With r²SCAN, we obtain for AgIrF5 in C2/c (at 300 K) a frequency below which heat is carried (50%) of 42 cm-1 and a frequency below which heat is carried (90%) of 393 cm-1. Calculations on Cd2TeSe in I-42d with r2SCAN+rVV10 yield a highest phonon frequency of 197 cm-1, a highest longitudinal phonon frequency at gamma of 197 cm-1, a mean phonon frequency of 112 cm-1, a Debye temperature of the mean phonon frequency of 215 K, a widest phonon gap of 9 cm-1 and a zero point energy of 20.8 meV/atom. In the lab, CdSe0.5Te0.5 (alloy, wurtzite, P63mc) shows a zone-centre LO phonon of 194 cm⁻¹ (single crystal, 300 K, CdSe-like mode, average of A1 and E1, far-infrared reflectivity).